Calculated properties

We ran r2SCAN+rVV10 on SnGe2Se3 (P21/m) and found that its mean Bader charge (Sn) is 0.90 e, its mean Bader charge (Ge) is 0.68 e and its mean Bader charge (Se) is -0.76 e.
When Ca2Zn (C2/m) is calculated with r²SCAN, the mean Bader charge (Ca) is 1.04 e and the mean Bader charge (Zn) is -2.08 e.